Simulation summary

At the ωB97M-V//ωB97X-D3(BJ) level, the gas-phase dissociative electron attachment e⁻ + nPrOH → CH3CH2CHOH⁻ + H (parent molecule: 1-propanol) (remark: not checked against measurements) shows a thermochemical threshold energy at 0 K of 4.12 eV.
At the rev-vdW-DF2 level, the reaction CH2CHCH2* + O* → CH2CHCH* + OH* on Ir(211) shows a C-H distance in the transition state (breaking bond) of 1.48 Å, a H-O distance in the transition state (forming bond) of 1.15 Å, a magnitude of the transition state's imaginary frequency (rigid slab) of 1181 cm-1, a net Bader charge on the adsorbate in the transition state of -0.62 e and a zero-point correction to the forward barrier of -0.17 eV.
According to LDA, layer-ordered wurtzite AlN with La on 8.33% of cation sites, all in every second (0001) cation layer (unstressed, Al44La4N48 simulation cell, polarization switching of 48 f.u. along the lowest unconstrained path identified) (remark: not checked against measurements) has a switching barrier of 79.1 meV per formula unit.
According to r2SCAN, a Zn atom (neighbours O at 1.90, 1.93, 1.98 and 2.03 Å; nearest metal Ga at 2.99 Å; 2.45 Å from the defect) at interstitial H (charge +1; as a hydroxyl; nearest metals Ga at 2.3 Å, Zn at 2.5 Å, Zn at 2.5 Å, In at 2.6 Å and Zn at 2.7 Å) in amorphous-phase InGaZnO4 (remark: not checked against measurements; a learned potential made the glass; without the cell's charged background, about 0.2 eV higher per unit of positive charge; with the core hole its sign may differ) has an initial-state Zn 1s binding-energy shift (relative to its element's mean in the defect-free film) of -0.04 eV and an initial-state Zn 1s binding-energy shift (relative to the same atom without the defect) of 0.37 eV.